First-principles data

Task: estimate the r²SCAN result for tetragonal GaPd2MgLa (No. 119).
Answer: optical dielectric constant (real part, 633 nm) -8.5 and imaginary part of the dielectric function at 633 nm 11

Task: estimate the r²SCAN result for Tc5Si3 (I4/mcm).
Answer: cell volume per atom 13.3 Å3/atom

Q: What does HSE06 give for hexagonal UGdH2I4 (No. 187)?
A: The theoretical minimum direct energy gap is 1.66 eV.

Task: estimate the r2SCAN+U result for cubic FeCuSr2O6 (No. 225).
Answer: maximum integrated spin magnetization within an atomic sphere 3.07 Bohr magnetons

Task: estimate the r²SCAN result for orthorhombic Zn3Mg5Sr (No. 63).
Answer: imaginary part of the interband dielectric function at 3 eV 7.4 and imaginary part of the interband dielectric function at 5 eV 1.8

Q: What does r²SCAN give for Sr2V2O7 (C2/m)?
A: The elastic stiffness C11 is 142 GPa, the elastic stiffness C12 is 44.5 GPa, the elastic stiffness C13 is 54.7 GPa, the elastic stiffness C22 is 80.8 GPa, the elastic stiffness C23 is 53.4 GPa and the elastic stiffness C33 is 85.1 GPa.

Task: estimate the r²SCAN result for rhombohedral Ti2AsN (No. 160).
Answer: mean Ti Bader volume 9.3 Å³, mean As Bader volume 20.6 Å³ and mean N Bader volume 12.1 Å³

Q: What does HSE06 give for monoclinic ThCaRb2Te4 (No. 10)?
A: The theoretical Eg is 1.97 eV.

Task: estimate the r²SCAN result for Y6C2S (C2/m).
Answer: Y 4d electron count per atom (filled states) 1.9, normalized first moment of the occupied Y 4d projected density of states about EF -1.94 eV, C 2p electron count per atom (filled states) 3.4, normalized first moment of the occupied C 2p projected density of states about EF -2.20 eV, S 3p electron count per atom (filled states) 4.6 and normalized first moment of the occupied S 3p projected density of states about EF -5.24 eV

Task: estimate the r²SCAN result for monoclinic RhCo2 (No. 12).
Answer: site-projected magnetic moment of Rh 0.90 Bohr magnetons

Task: estimate the r2SCAN+rVV10 result for C6H6N4O2 (P-1).
Answer: Pugh's ductility index (B/G) 1.72, longitudinal sound velocity vL 4.69 km/s, sound velocity vT (shear mode) 2.69 km/s, Debye-averaged speed of sound 2.98 km/s, θD 429 K and minimum lattice contribution to the thermal conductivity 1.3 W/m-K

Task: estimate the r²SCAN result for orthorhombic Ir6Hf5Mg (No. 71).
Answer: cell volume per atom 17.0 Å3/atom